Relaxed structures from a DFT study of these cases:
- H2 adsorbed on amorphous Si3N4 with 4.3 NH2 and 4.3 NH per nm², carrying the product of N-H* + CoCp2 → N-Co(C5H5)* + CpH
- the reaction Co(C5H5)* + H2 → CoH* + CpH on amorphous Si3N4 with 4.3 NH2 and 4.3 NH per nm², carrying the product of N-H* + CoCp2 → N-Co(C5H5)* + CpH
- the reaction Co(C5H5)* + H2 → CoH(C5H5)* + H* (with that H on an atom that held the fragment) on amorphous Si3N4 with 4.3 NH2 and 4.3 NH per nm², carrying the product of N-H* + CoCp2 → N-Co(C5H5)* + CpH

They can include metastable forms and reference structures, such as a clean host or a free molecule. Learned potentials proposed many of the starting structures, and made any amorphous part.

A slab (C5CoH32N46Si31, net moment 3 μB), relaxed in r2SCAN+rVV10 with the first 39 atoms held:
115
Lattice="10.7284 0 0 0.5929 10.8538 0 0 0 27.5" pbc="T T F"
H 2.188 4.547 6
H 5.754 2.33 6.18
H 10.494 4.26 6.169
H 3.997 7.335 6.398
H 6.981 8.052 6.418
H 3.483 2.948 6.589
H 6.258 10.457 6.727
H 5.228 4.858 6.786
Si 1.007 4.578 6.898
H 1.956 8.568 7.009
H 10.335 1.802 7.178
N 3.734 6.919 7.282
Si 5.192 1.868 7.478
N 3.711 2.662 7.536
N 8.811 6.255 7.483
H 2.967 10.382 7.474
N 5.474 0.144 7.553
H 8.732 0.884 7.606
H 11.187 8.916 7.608
N 0.959 6.191 7.706
Si 7.428 7.49 7.714
N 8.138 0.096 7.828
Si 4.791 5.75 7.882
Si 2.231 7.385 7.867
N 10.335 8.554 8.019
N 1.193 3.546 8.276
Si 10.277 6.88 8.401
N 3.258 10.443 8.433
Si 10.619 2.415 8.501
N 6.178 6.616 8.522
Si 6.696 0.455 8.708
N 6.376 2.136 8.84
Si 2.89 3.427 8.774
Si 9.291 9.658 8.783
Si 8.696 4.95 8.914
N 7.897 8.588 8.904
N 9.094 3.269 8.985
N 3.942 4.813 9.137
N 2.371 7.853 9.543
Si 2.255 0.792 9.618
N 0.531 1.133 9.567
Si 3.487 9.26 9.631
Si 7.496 3.033 9.834
N 9.805 5.957 9.785
N 7.27 4.74 9.881
N 3.075 2.259 9.994
N 4.979 8.626 10.009
Si 6.64 8.913 10.04
Si 6.432 6.203 10.215
N 7.099 10.528 10.347
N 9.641 10.493 10.331
Si 3.918 5.107 10.821
N 3.419 10.557 10.811
Si 10.516 0.265 10.909
Si 1.955 7.073 11.102
N 7.066 7.586 11.082
N 5.02 6.287 11.249
N 2.291 5.353 11.267
Si 10.027 5.739 11.448
N 7.785 2.476 11.456
Si 8.412 10.329 11.523
Si 3.648 2.449 11.617
N 4.629 3.796 11.599
Si 4.696 7.943 11.624
N 0.954 9.685 11.635
N 10.533 4.114 11.832
N 11.095 7.058 11.761
N 3.029 7.995 12.144
N 4.737 1.272 12.233
N 10.472 1.359 12.277
Si 9.43 2.783 12.278
Si 4.377 10.706 12.265
Si 1.469 4.264 12.395
Si 10.632 8.571 12.444
Si 6.441 1.792 12.532
H 5.052 4.055 12.482
N 8.695 5.991 12.489
N 8.943 8.866 12.453
N 2.221 2.693 12.573
Si 7.887 7.478 12.566
N 5.262 9.275 12.593
Si 2.145 9.366 12.849
N 7.379 0.412 12.884
Si 1.266 1.402 13.23
H 8.621 5.331 13.256
N 2.943 10.835 13.323
H 5.765 9.127 13.463
H 7.855 10.749 13.746
N 6.202 2.811 13.886
N 9 3.223 13.905
N 0.87 8.795 13.892
N 1.619 4.97 13.957
H 6.844 3.544 14.144
H 1.294 5.917 14.086
N 7.129 7.661 14.078
H 5.297 2.869 14.324
H 8.519 2.508 14.439
H 9.83 3.491 14.424
H 6.456 7.002 14.447
H 0.989 8.111 14.625
H 1.389 4.382 14.746
N 0.8 1.849 14.835
Co 8.191 8.805 15.073
H 10.652 1.467 15.161
H 1.511 1.649 15.528
H 10.253 10.58 15.592
H 7.136 0.724 15.849
C 9.428 10.139 16.13
C 8.099 10.643 16.249
C 9.474 8.887 16.812
H 10.341 8.253 16.912
C 7.346 9.713 17.015
H 6.294 9.795 17.246
C 8.19 8.638 17.364
H 7.9 7.757 17.916

A slab (C5CoH34N46Si31, net moment 1 μB), relaxed in r2SCAN+rVV10 with the first 39 atoms held:
117
Lattice="10.7284 0 0 0.5929 10.8538 0 0 0 27.5" pbc="T T F"
H 2.188 4.547 6
H 5.754 2.33 6.18
H 10.494 4.26 6.169
H 3.997 7.335 6.398
H 6.981 8.052 6.418
H 3.483 2.948 6.589
H 6.258 10.457 6.727
H 5.228 4.858 6.786
Si 1.007 4.578 6.898
H 1.956 8.568 7.009
H 10.335 1.802 7.178
N 3.734 6.919 7.282
Si 5.192 1.868 7.478
N 3.711 2.662 7.536
N 8.811 6.255 7.483
H 2.967 10.382 7.474
N 5.474 0.144 7.553
H 8.732 0.884 7.606
H 11.187 8.916 7.608
N 0.959 6.191 7.706
Si 7.428 7.49 7.714
N 8.138 0.096 7.828
Si 4.791 5.75 7.882
Si 2.231 7.385 7.867
N 10.335 8.554 8.019
N 1.193 3.546 8.276
Si 10.277 6.88 8.401
N 3.258 10.443 8.433
Si 10.619 2.415 8.501
N 6.178 6.616 8.522
Si 6.696 0.455 8.708
N 6.376 2.136 8.84
Si 2.89 3.427 8.774
Si 9.291 9.658 8.783
Si 8.696 4.95 8.914
N 7.897 8.588 8.904
N 9.094 3.269 8.985
N 3.942 4.813 9.137
N 2.371 7.853 9.543
Si 2.243 0.787 9.621
N 0.513 1.118 9.569
Si 3.492 9.26 9.628
Si 7.498 3.035 9.829
N 9.81 5.951 9.783
N 7.268 4.74 9.873
N 3.062 2.256 9.991
N 4.985 8.624 10.009
Si 6.645 8.914 10.042
Si 6.444 6.206 10.212
N 9.636 10.434 10.363
N 7.097 10.53 10.351
Si 3.92 5.122 10.821
N 3.412 10.551 10.813
Si 10.507 0.252 10.925
Si 1.937 7.087 11.102
N 7.115 7.586 11.065
N 2.292 5.371 11.277
N 5.036 6.296 11.251
N 7.792 2.485 11.448
Si 10.023 5.74 11.448
Si 3.639 2.455 11.612
N 4.613 3.806 11.596
Si 4.69 7.948 11.626
Si 8.395 10.328 11.551
N 0.944 9.688 11.685
N 10.537 4.116 11.83
N 11.069 7.079 11.751
N 3.028 7.989 12.147
N 4.736 1.283 12.225
N 10.468 1.362 12.277
Si 9.434 2.786 12.274
Si 4.383 10.713 12.261
Si 1.464 4.269 12.392
Si 6.441 1.81 12.519
H 5.077 4.031 12.469
N 8.675 5.956 12.474
Si 10.637 8.564 12.514
N 2.211 2.694 12.567
Si 7.875 7.44 12.573
N 8.921 8.877 12.622
N 5.265 9.28 12.583
N 7.368 0.434 12.882
Si 2.161 9.364 12.865
Si 1.267 1.398 13.234
H 8.656 5.333 13.274
N 2.957 10.839 13.327
H 5.78 9.112 13.446
N 6.195 2.883 13.826
H 7.858 10.768 13.752
N 9.017 3.218 13.906
N 0.929 8.749 13.919
N 1.498 5.009 13.956
H 2.006 5.878 14.036
N 7.078 7.67 14.035
H 6.906 3.521 14.149
H 5.365 2.834 14.392
H 9.814 3.595 14.408
H 8.593 2.488 14.465
H 6.566 6.986 14.571
H 1.05 8.017 14.602
H 1.701 4.393 14.731
N 0.82 1.805 14.85
Co 8.288 8.853 14.763
H 10.601 1.615 15.134
H 10.42 10.577 15.391
H 1.455 1.455 15.555
H 10.239 5.549 15.648
H 7.312 0.716 15.71
C 9.582 10.079 15.853
C 8.252 10.584 15.985
H 9.729 5.569 16.192
H 10.503 8.129 16.44
C 9.633 8.76 16.38
C 7.457 9.535 16.503
C 8.311 8.404 16.743
H 6.389 9.564 16.666
H 7.99 7.445 17.122

A slab (C5CoH34N46Si31, net moment 1 μB), relaxed in r2SCAN+rVV10 with the first 39 atoms held:
117
Lattice="10.7284 0 0 0.5929 10.8538 0 0 0 27.5" pbc="T T F"
H 2.188 4.547 6
H 5.754 2.33 6.18
H 10.494 4.26 6.169
H 3.997 7.335 6.398
H 6.981 8.052 6.418
H 3.483 2.948 6.589
H 6.258 10.457 6.727
H 5.228 4.858 6.786
Si 1.007 4.578 6.898
H 1.956 8.568 7.009
H 10.335 1.802 7.178
N 3.734 6.919 7.282
Si 5.192 1.868 7.478
N 3.711 2.662 7.536
N 8.811 6.255 7.483
H 2.967 10.382 7.474
N 5.474 0.144 7.553
H 8.732 0.884 7.606
H 11.187 8.916 7.608
N 0.959 6.191 7.706
Si 7.428 7.49 7.714
N 8.138 0.096 7.828
Si 4.791 5.75 7.882
Si 2.231 7.385 7.867
N 10.335 8.554 8.019
N 1.193 3.546 8.276
Si 10.277 6.88 8.401
N 3.258 10.443 8.433
Si 10.619 2.415 8.501
N 6.178 6.616 8.522
Si 6.696 0.455 8.708
N 6.376 2.136 8.84
Si 2.89 3.427 8.774
Si 9.291 9.658 8.783
Si 8.696 4.95 8.914
N 7.897 8.588 8.904
N 9.094 3.269 8.985
N 3.942 4.813 9.137
N 2.371 7.853 9.543
Si 2.263 0.794 9.617
N 0.542 1.14 9.561
Si 3.486 9.261 9.629
Si 7.497 3.03 9.837
N 9.803 5.957 9.784
N 7.272 4.739 9.887
N 3.074 2.262 10
N 4.978 8.627 10.003
Si 6.638 8.916 10.039
Si 6.427 6.201 10.219
N 7.098 10.532 10.34
N 9.643 10.535 10.31
Si 3.919 5.094 10.823
N 3.428 10.558 10.809
Si 10.524 0.273 10.894
Si 1.963 7.069 11.097
N 7.028 7.595 11.101
N 5.012 6.279 11.247
N 2.295 5.346 11.277
Si 10.028 5.749 11.449
N 7.788 2.46 11.46
Si 8.422 10.346 11.502
Si 3.645 2.447 11.627
N 4.627 3.789 11.6
Si 4.713 7.94 11.619
N 0.965 9.688 11.606
N 11.106 7.059 11.74
N 10.524 4.117 11.835
N 3.035 7.985 12.149
N 4.734 1.268 12.249
N 10.476 1.357 12.269
Si 9.432 2.777 12.279
N 8.956 8.871 12.345
Si 4.376 10.7 12.268
Si 1.453 4.267 12.397
Si 10.631 8.576 12.4
Si 6.444 1.777 12.535
H 5.096 4.013 12.473
N 8.7 6.021 12.487
N 2.215 2.698 12.59
Si 7.904 7.521 12.564
N 5.264 9.273 12.6
Si 2.138 9.361 12.836
N 7.377 0.392 12.901
Si 1.263 1.392 13.227
H 8.635 5.378 13.266
N 2.938 10.825 13.318
H 5.757 9.106 13.473
H 7.756 10.637 13.679
N 6.199 2.893 13.813
N 9.019 3.187 13.924
N 0.847 8.795 13.868
N 1.47 5.018 13.964
H 1.95 5.907 14.014
N 7.073 7.621 14.07
H 6.972 3.437 14.166
H 6.424 6.842 14.18
H 8.627 2.402 14.434
H 9.868 3.454 14.416
H 5.445 2.747 14.464
H 0.946 8.051 14.545
H 1.753 4.419 14.726
N 0.782 1.801 14.841
H 9.049 8.887 14.867
H 10.705 1.277 15.16
H 8.503 9.3 15.404
H 1.527 1.643 15.509
H 10.066 5.659 15.503
Co 8.173 7.772 15.556
H 7.438 5.111 15.835
C 9.379 6.172 16.163
C 7.984 5.899 16.332
C 9.667 7.31 16.946
H 10.615 7.826 16.987
C 7.442 6.828 17.278
H 6.415 6.873 17.606
C 8.475 7.714 17.641
H 8.392 8.555 18.311

A slab (C5CoH32N46Si31, net moment 3 μB), relaxed in r2SCAN+rVV10 with the first 39 atoms held:
115
Lattice="10.7284 0 0 0.5929 10.8538 0 0 0 27.5" pbc="T T F"
H 2.188 4.547 6
H 5.754 2.33 6.18
H 10.494 4.26 6.169
H 3.997 7.335 6.398
H 6.981 8.052 6.418
H 3.483 2.948 6.589
H 6.258 10.457 6.727
H 5.228 4.858 6.786
Si 1.007 4.578 6.898
H 1.956 8.568 7.009
H 10.335 1.802 7.178
N 3.734 6.919 7.282
Si 5.192 1.868 7.478
N 3.711 2.662 7.536
N 8.811 6.255 7.483
H 2.967 10.382 7.474
N 5.474 0.144 7.553
H 8.732 0.884 7.606
H 11.187 8.916 7.608
N 0.959 6.191 7.706
Si 7.428 7.49 7.714
N 8.138 0.096 7.828
Si 4.791 5.75 7.882
Si 2.231 7.385 7.867
N 10.335 8.554 8.019
N 1.193 3.546 8.276
Si 10.277 6.88 8.401
N 3.258 10.443 8.433
Si 10.619 2.415 8.501
N 6.178 6.616 8.522
Si 6.696 0.455 8.708
N 6.376 2.136 8.84
Si 2.89 3.427 8.774
Si 9.291 9.658 8.783
Si 8.696 4.95 8.914
N 7.897 8.588 8.904
N 9.094 3.269 8.985
N 3.942 4.813 9.137
N 2.371 7.853 9.543
Si 2.253 0.796 9.611
N 0.533 1.142 9.567
Si 3.472 9.263 9.637
Si 7.491 3.033 9.843
N 9.799 5.965 9.789
N 7.275 4.749 9.896
N 3.078 2.26 9.992
N 4.974 8.641 9.986
Si 6.625 8.93 10.011
Si 6.41 6.205 10.22
N 7.101 10.533 10.341
N 9.647 10.516 10.306
Si 3.915 5.086 10.82
N 3.392 10.564 10.811
Si 10.52 0.264 10.901
Si 1.993 7.075 11.107
N 6.941 7.641 11.148
N 4.997 6.274 11.23
N 2.296 5.345 11.266
N 7.77 2.464 11.467
Si 10.047 5.751 11.454
Si 8.431 10.298 11.494
Si 3.641 2.437 11.619
N 4.629 3.781 11.609
Si 4.777 7.949 11.622
N 0.952 9.68 11.625
N 10.531 4.116 11.839
N 0.407 7.047 11.757
N 3.073 8.017 12.138
N 4.718 1.247 12.23
N 10.45 1.352 12.275
Si 9.421 2.784 12.276
N 8.961 8.825 12.327
Si 4.322 10.704 12.278
Si 1.472 4.261 12.393
Si 10.634 8.553 12.417
Si 6.426 1.746 12.533
H 5.027 4.056 12.499
N 8.733 6.038 12.508
N 2.205 2.679 12.566
Si 7.882 7.496 12.587
N 5.212 9.287 12.687
Si 2.134 9.353 12.848
N 7.285 0.299 12.863
H 6.175 9.56 12.853
Si 1.242 1.399 13.225
H 8.534 5.3 13.177
N 2.903 10.832 13.328
H 8.101 10.798 13.779
N 6.217 2.749 13.906
N 8.987 3.235 13.896
N 1.672 4.978 13.938
N 0.854 8.778 13.881
H 1.604 5.977 14.048
N 7.002 7.484 14.047
H 6.784 3.564 14.084
H 6.108 7.966 14.078
H 5.309 2.788 14.34
H 8.434 2.562 14.414
H 9.833 3.409 14.431
H 0.974 8.07 14.591
N 0.763 1.859 14.826
H 1.456 4.465 14.778
H 10.714 1.316 15.183
H 10.28 5.855 15.197
H 1.523 1.774 15.491
Co 7.606 6.939 15.681
C 9.659 6.179 16.019
H 10.183 8.338 16.24
H 8.485 4.341 16.488
C 9.611 7.485 16.574
C 8.688 5.383 16.684
C 8.029 6.208 17.644
C 8.604 7.506 17.568
H 8.311 8.363 18.156
H 7.252 5.898 18.326

A slab (C5CoH34N46Si31, net moment 1 μB), relaxed in r2SCAN+rVV10 with the first 39 atoms held:
117
Lattice="10.7284 0 0 0.5929 10.8538 0 0 0 27.5" pbc="T T F"
H 2.188 4.547 6
H 5.754 2.33 6.18
H 10.494 4.26 6.169
H 3.997 7.335 6.398
H 6.981 8.052 6.418
H 3.483 2.948 6.589
H 6.258 10.457 6.727
H 5.228 4.858 6.786
Si 1.007 4.578 6.898
H 1.956 8.568 7.009
H 10.335 1.802 7.178
N 3.734 6.919 7.282
Si 5.192 1.868 7.478
N 3.711 2.662 7.536
N 8.811 6.255 7.483
H 2.967 10.382 7.474
N 5.474 0.144 7.553
H 8.732 0.884 7.606
H 11.187 8.916 7.608
N 0.959 6.191 7.706
Si 7.428 7.49 7.714
N 8.138 0.096 7.828
Si 4.791 5.75 7.882
Si 2.231 7.385 7.867
N 10.335 8.554 8.019
N 1.193 3.546 8.276
Si 10.277 6.88 8.401
N 3.258 10.443 8.433
Si 10.619 2.415 8.501
N 6.178 6.616 8.522
Si 6.696 0.455 8.708
N 6.376 2.136 8.84
Si 2.89 3.427 8.774
Si 9.291 9.658 8.783
Si 8.696 4.95 8.914
N 7.897 8.588 8.904
N 9.094 3.269 8.985
N 3.942 4.813 9.137
N 2.371 7.853 9.543
Si 2.243 0.787 9.621
N 0.513 1.119 9.57
Si 3.492 9.26 9.628
Si 7.498 3.035 9.83
N 9.81 5.951 9.782
N 7.268 4.74 9.872
N 3.062 2.256 9.993
N 4.985 8.624 10.006
Si 6.645 8.915 10.041
Si 6.444 6.206 10.211
N 9.636 10.434 10.363
N 7.097 10.53 10.352
Si 3.921 5.121 10.822
N 3.413 10.551 10.813
Si 10.507 0.252 10.926
Si 1.938 7.087 11.102
N 7.113 7.587 11.064
N 2.294 5.371 11.28
N 5.036 6.296 11.25
Si 10.025 5.739 11.446
N 7.792 2.485 11.45
Si 3.639 2.455 11.615
N 4.615 3.805 11.596
Si 4.691 7.948 11.624
Si 8.395 10.326 11.552
N 11.07 7.079 11.748
N 0.944 9.688 11.683
N 10.539 4.115 11.825
N 3.03 7.99 12.144
N 4.737 1.283 12.227
N 10.467 1.362 12.279
Si 9.435 2.789 12.275
Si 4.382 10.713 12.263
Si 1.463 4.272 12.396
Si 6.442 1.808 12.521
H 5.077 4.031 12.47
N 8.675 5.954 12.469
Si 10.638 8.563 12.513
N 2.213 2.697 12.572
Si 7.876 7.438 12.569
N 8.922 8.874 12.621
N 5.262 9.279 12.585
N 7.367 0.43 12.884
Si 2.161 9.365 12.864
Si 1.266 1.399 13.234
H 8.657 5.331 13.269
N 2.955 10.84 13.327
H 5.796 9.113 13.436
N 6.199 2.877 13.832
H 7.871 10.768 13.758
N 9.023 3.234 13.906
N 0.932 8.746 13.916
N 1.485 5.016 13.955
H 1.987 5.888 14.042
N 7.071 7.672 14.025
H 6.904 3.523 14.15
H 5.37 2.824 14.399
H 9.83 3.599 14.4
H 8.598 2.507 14.47
H 6.568 6.985 14.566
H 1.055 8.016 14.6
H 1.662 4.409 14.742
N 0.81 1.811 14.847
Co 8.297 8.838 14.757
H 3.953 7.626 14.94
H 10.604 1.568 15.137
H 10.491 10.471 15.444
H 1.465 1.501 15.552
H 7.42 0.703 15.741
H 3.828 7.511 15.666
C 9.627 9.997 15.882
C 8.316 10.553 16.002
C 9.618 8.67 16.388
H 10.46 8.001 16.451
C 7.472 9.531 16.497
H 6.405 9.601 16.644
C 8.277 8.362 16.728
H 7.913 7.411 17.087

A slab (C5CoH34N46Si31, net moment 1 μB), relaxed in r2SCAN+rVV10 with the first 39 atoms held:
117
Lattice="10.7284 0 0 0.5929 10.8538 0 0 0 27.5" pbc="T T F"
H 2.188 4.547 6
H 5.754 2.33 6.18
H 10.494 4.26 6.169
H 3.997 7.335 6.398
H 6.981 8.052 6.418
H 3.483 2.948 6.589
H 6.258 10.457 6.727
H 5.228 4.858 6.786
Si 1.007 4.578 6.898
H 1.956 8.568 7.009
H 10.335 1.802 7.178
N 3.734 6.919 7.282
Si 5.192 1.868 7.478
N 3.711 2.662 7.536
N 8.811 6.255 7.483
H 2.967 10.382 7.474
N 5.474 0.144 7.553
H 8.732 0.884 7.606
H 11.187 8.916 7.608
N 0.959 6.191 7.706
Si 7.428 7.49 7.714
N 8.138 0.096 7.828
Si 4.791 5.75 7.882
Si 2.231 7.385 7.867
N 10.335 8.554 8.019
N 1.193 3.546 8.276
Si 10.277 6.88 8.401
N 3.258 10.443 8.433
Si 10.619 2.415 8.501
N 6.178 6.616 8.522
Si 6.696 0.455 8.708
N 6.376 2.136 8.84
Si 2.89 3.427 8.774
Si 9.291 9.658 8.783
Si 8.696 4.95 8.914
N 7.897 8.588 8.904
N 9.094 3.269 8.985
N 3.942 4.813 9.137
N 2.371 7.853 9.543
Si 2.263 0.794 9.617
N 0.542 1.14 9.561
Si 3.486 9.261 9.629
Si 7.497 3.03 9.837
N 9.802 5.957 9.784
N 7.272 4.739 9.887
N 3.074 2.262 10.001
N 4.978 8.627 10.003
Si 6.638 8.916 10.039
Si 6.427 6.201 10.219
N 7.098 10.532 10.34
N 9.643 10.535 10.31
Si 3.919 5.094 10.823
N 3.428 10.558 10.809
Si 10.524 0.274 10.894
Si 1.963 7.069 11.097
N 7.028 7.595 11.1
N 5.012 6.279 11.248
N 2.295 5.346 11.278
Si 10.028 5.749 11.449
N 7.788 2.46 11.46
Si 8.422 10.347 11.502
Si 3.645 2.447 11.627
N 4.627 3.789 11.601
Si 4.713 7.94 11.619
N 0.965 9.688 11.606
N 11.106 7.059 11.741
N 10.524 4.117 11.835
N 3.035 7.985 12.149
N 4.734 1.268 12.249
N 10.476 1.357 12.27
Si 9.432 2.778 12.279
N 8.956 8.871 12.344
Si 4.376 10.7 12.268
Si 1.453 4.267 12.397
Si 10.631 8.576 12.4
Si 6.444 1.777 12.535
H 5.096 4.013 12.473
N 8.701 6.022 12.487
N 2.215 2.698 12.591
Si 7.905 7.522 12.562
N 5.264 9.273 12.6
Si 2.138 9.361 12.836
N 7.377 0.392 12.901
Si 1.263 1.392 13.227
H 8.635 5.378 13.266
N 2.939 10.825 13.318
H 5.758 9.107 13.473
H 7.756 10.637 13.679
N 6.199 2.893 13.813
N 9.019 3.188 13.924
N 0.847 8.796 13.868
N 1.469 5.018 13.965
H 1.947 5.908 14.014
N 7.074 7.622 14.068
H 6.973 3.437 14.166
H 6.422 6.845 14.177
H 8.629 2.403 14.435
H 9.868 3.457 14.416
H 5.445 2.748 14.464
H 0.947 8.052 14.545
H 1.757 4.419 14.726
N 0.782 1.8 14.841
H 9.056 8.878 14.87
H 10.704 1.277 15.159
H 8.508 9.295 15.403
H 1.527 1.64 15.509
H 10.079 5.673 15.511
Co 8.171 7.769 15.556
H 7.455 5.101 15.82
C 9.383 6.176 16.169
C 7.99 5.892 16.325
C 9.656 7.314 16.959
H 10.6 7.837 17.009
C 7.432 6.815 17.268
H 6.401 6.853 17.585
C 8.455 7.707 17.644
H 8.358 8.547 18.314

A slab (C5CoH32N46Si31, net moment 1 μB), relaxed in r2SCAN+rVV10 with the first 39 atoms held:
115
Lattice="10.7284 0 0 0.5929 10.8538 0 0 0 27.5" pbc="T T F"
H 2.188 4.547 6
H 5.754 2.33 6.18
H 10.494 4.26 6.169
H 3.997 7.335 6.398
H 6.981 8.052 6.418
H 3.483 2.948 6.589
H 6.258 10.457 6.727
H 5.228 4.858 6.786
Si 1.007 4.578 6.898
H 1.956 8.568 7.009
H 10.335 1.802 7.178
N 3.734 6.919 7.282
Si 5.192 1.868 7.478
N 3.711 2.662 7.536
N 8.811 6.255 7.483
H 2.967 10.382 7.474
N 5.474 0.144 7.553
H 8.732 0.884 7.606
H 11.187 8.916 7.608
N 0.959 6.191 7.706
Si 7.428 7.49 7.714
N 8.138 0.096 7.828
Si 4.791 5.75 7.882
Si 2.231 7.385 7.867
N 10.335 8.554 8.019
N 1.193 3.546 8.276
Si 10.277 6.88 8.401
N 3.258 10.443 8.433
Si 10.619 2.415 8.501
N 6.178 6.616 8.522
Si 6.696 0.455 8.708
N 6.376 2.136 8.84
Si 2.89 3.427 8.774
Si 9.291 9.658 8.783
Si 8.696 4.95 8.914
N 7.897 8.588 8.904
N 9.094 3.269 8.985
N 3.942 4.813 9.137
N 2.371 7.853 9.543
Si 2.243 0.788 9.62
N 0.513 1.118 9.57
Si 3.491 9.259 9.629
Si 7.498 3.035 9.83
N 9.811 5.954 9.783
N 7.269 4.74 9.873
N 3.061 2.257 9.993
N 4.985 8.624 10.008
Si 6.645 8.914 10.041
Si 6.443 6.206 10.211
N 9.634 10.434 10.363
N 7.096 10.53 10.352
Si 3.919 5.123 10.821
N 3.411 10.552 10.812
Si 10.507 0.249 10.925
Si 1.94 7.085 11.106
N 7.117 7.584 11.062
N 2.289 5.368 11.269
N 5.036 6.297 11.25
N 7.791 2.484 11.45
Si 10.025 5.734 11.446
Si 3.644 2.457 11.613
N 4.62 3.807 11.594
Si 4.688 7.949 11.626
Si 8.393 10.325 11.552
N 0.943 9.681 11.677
N 10.541 4.113 11.826
N 11.075 7.068 11.772
N 3.029 7.997 12.139
N 4.738 1.282 12.221
N 10.472 1.359 12.279
Si 9.434 2.785 12.273
Si 4.384 10.714 12.259
Si 1.472 4.27 12.396
Si 6.441 1.808 12.523
H 5.051 4.054 12.477
N 8.679 5.952 12.474
Si 10.637 8.564 12.517
N 2.222 2.7 12.574
Si 7.874 7.434 12.57
N 8.921 8.87 12.623
N 5.266 9.281 12.582
N 7.367 0.429 12.883
Si 2.165 9.369 12.856
Si 1.27 1.406 13.23
H 8.637 5.304 13.255
N 2.955 10.844 13.323
H 5.779 9.115 13.445
H 7.869 10.77 13.758
N 6.2 2.844 13.862
N 9.006 3.227 13.901
N 0.93 8.772 13.917
N 1.615 4.976 13.958
N 7.071 7.664 14.027
H 6.851 3.566 14.127
H 1.283 5.919 14.091
H 5.311 2.878 14.333
H 8.52 2.514 14.432
H 9.838 3.487 14.421
H 6.54 6.99 14.557
H 1.394 4.384 14.747
H 1.057 8.105 14.661
N 0.802 1.848 14.835
Co 8.289 8.829 14.764
H 10.648 1.48 15.159
H 10.469 10.479 15.445
H 1.509 1.645 15.531
H 7.389 0.692 15.738
C 9.609 10.001 15.886
C 8.294 10.546 16.005
C 9.611 8.675 16.396
H 10.462 8.017 16.471
C 7.458 9.518 16.501
C 8.272 8.356 16.735
H 6.391 9.58 16.651
H 7.916 7.404 17.098

A slab (C5CoH32N46Si31, net moment 3 μB), relaxed in r2SCAN+rVV10 with the first 39 atoms held:
115
Lattice="10.7284 0 0 0.5929 10.8538 0 0 0 27.5" pbc="T T F"
H 2.188 4.547 6
H 5.754 2.33 6.18
H 10.494 4.26 6.169
H 3.997 7.335 6.398
H 6.981 8.052 6.418
H 3.483 2.948 6.589
H 6.258 10.457 6.727
H 5.228 4.858 6.786
Si 1.007 4.578 6.898
H 1.956 8.568 7.009
H 10.335 1.802 7.178
N 3.734 6.919 7.282
Si 5.192 1.868 7.478
N 3.711 2.662 7.536
N 8.811 6.255 7.483
H 2.967 10.382 7.474
N 5.474 0.144 7.553
H 8.732 0.884 7.606
H 11.187 8.916 7.608
N 0.959 6.191 7.706
Si 7.428 7.49 7.714
N 8.138 0.096 7.828
Si 4.791 5.75 7.882
Si 2.231 7.385 7.867
N 10.335 8.554 8.019
N 1.193 3.546 8.276
Si 10.277 6.88 8.401
N 3.258 10.443 8.433
Si 10.619 2.415 8.501
N 6.178 6.616 8.522
Si 6.696 0.455 8.708
N 6.376 2.136 8.84
Si 2.89 3.427 8.774
Si 9.291 9.658 8.783
Si 8.696 4.95 8.914
N 7.897 8.588 8.904
N 9.094 3.269 8.985
N 3.942 4.813 9.137
N 2.371 7.853 9.543
Si 2.261 0.796 9.614
N 0.54 1.136 9.559
Si 3.485 9.26 9.63
Si 7.497 3.029 9.834
N 9.8 5.965 9.784
N 7.273 4.739 9.889
N 3.072 2.264 10.002
N 4.98 8.629 10.008
Si 6.642 8.914 10.042
Si 6.429 6.2 10.218
N 7.103 10.53 10.344
N 9.647 10.522 10.312
Si 3.917 5.096 10.824
N 3.425 10.561 10.806
Si 10.528 0.264 10.895
Si 1.964 7.067 11.107
N 7.035 7.588 11.1
N 2.293 5.343 11.276
N 5.014 6.28 11.254
Si 10.028 5.742 11.442
N 7.788 2.455 11.451
Si 8.427 10.333 11.506
Si 3.652 2.452 11.625
N 4.634 3.792 11.598
Si 4.712 7.943 11.621
N 0.967 9.676 11.606
N 10.517 4.103 11.794
N 11.109 7.047 11.765
N 3.04 7.992 12.146
N 4.74 1.271 12.24
N 10.486 1.353 12.266
Si 9.433 2.77 12.263
Si 4.377 10.709 12.257
Si 1.442 4.256 12.384
Si 10.633 8.574 12.418
N 8.959 8.861 12.359
Si 6.454 1.771 12.532
H 5.094 4.022 12.474
N 8.713 6.014 12.497
N 2.226 2.704 12.597
Si 7.908 7.507 12.563
N 5.274 9.285 12.587
Si 2.144 9.365 12.837
N 7.392 0.39 12.894
Si 1.269 1.396 13.229
H 8.601 5.343 13.249
N 2.947 10.83 13.316
H 5.667 9.113 13.503
H 7.853 10.67 13.714
N 6.208 2.861 13.826
N 9.015 3.195 13.9
N 0.856 8.818 13.873
N 1.475 4.962 13.957
H 0.974 5.833 14.075
N 7.061 7.557 14.053
H 6.94 3.457 14.182
H 8.6 2.426 14.417
H 5.403 2.77 14.422
H 9.858 3.456 14.402
H 0.945 8.161 14.635
H 1.281 4.331 14.723
Co 5.79 6.416 14.726
H 7.47 8.198 14.723
N 0.785 1.807 14.842
H 3.828 4.399 14.929
H 2.999 6.911 15.068
H 10.72 1.267 15.167
H 1.535 1.674 15.51
C 4.3 5.166 15.523
C 3.831 6.509 15.624
C 5.441 5.046 16.373
H 6.032 4.155 16.533
C 4.667 7.201 16.535
H 4.592 8.248 16.789
C 5.658 6.301 16.997
H 6.468 6.538 17.671
